[r2SCAN] Pt2Ta(101) slab (Pnma, #62): work function = 4.7 eV